{"formula": "Ga2YInAl2N6", "sg": "#8", "xc": "optB88-vdW", "remark": "doubtful: the cell and its end members may not have kept one structure", "energy of mixing from GaInAlN3 and GaYAlN3 in the C2/m structure [meV/atom]": -2.134}